α-cristobalite SiO2(101) with a single-silanol density of 4.9 nm⁻², band of the antisymmetric deformation of CH3 bonded to Si (6 modes per cell) at the reacting site before the step O-SiMe3* + HfCl4 → O-HfCl3* + SiMe3Cl (earlier: SiMe3(NMe2) binds at O-H and loses NMe2 as HNMe2), 1.6 nm² cell
functional: DFT-PBEsol
remark: such values missed their lab check in r2SCAN+rVV10
harmonic band position averaged over modes with intensities as weights: 1388 cm-1

InP (indium phosphide), H-S pair (H_i–S_P), charge 0, C3v symmetry, local vibrational mode: the 3rd highest of 4 found about its light atoms, 2-fold degenerate, in a phonon gap
functional: PBEsol at r2SCAN's lattice
remark: its lab check passed, but had no case like this; the structure may be metastable in r2SCAN
harmonic wavenumber for a supercell of 64 lattice sites with single-k-point sampling: 247 cm-1